According to BEEF-vdW, Ni substituting for Pt (4-fold site) in Y2Pt3CuGe4 (C222) (1 in 9) (remark: doubtful: it relaxed to a cell whose proportions differ from the given one's by over 8%) has a N(E) within ~0.4 eV of E_F of 0.478 states/eV per atom.
At the rVV10 level, Ca4H2F2Br3Cl (Fmm2) shows a conduction-band effective mass of 0.61 m_e.
At the DFT-HSE06 level, a (010)-oriented surface of PtNbSi (Pnma) (3.8-Å-thick slab) shows a N(E) within ~0.2 eV of E_F of 0.466 states/eV per atom.
According to DFT-r2SCAN, a (110)-oriented surface of GaIn2Mg (I-4m2) (8.8-Å-thick slab) has a mean distance to the closest neighbouring atom of 3.054 Å, a slab thickness d between the centres of the outermost atoms of 7.323 Å and a shortest interatomic distance of 3.036 Å.